{"formula": "a-InGaZnO4 cooled at a rate of 3 × 10¹² K/s", "case": "O atom (bonded to 1 In, 2 Ga and 1 Zn; 3.93 Å from the defect) at interstitial H (charge -1; as H on metal; nearest metals In at 1.8 Å, Zn at 1.9 Å, Zn at 2.1 Å, Zn at 2.3 Å and In at 3.2 Å)", "xc": "DFT (r2SCAN)", "remark": "such values missed their lab check; a learned potential made the glass; usually not the lowest form at this charge; includes a lasting rearrangement of the glass", "quadrupole coupling C_Q of ¹⁷O [MHz]": -3.29, "field-gradient asymmetry η": 0.65}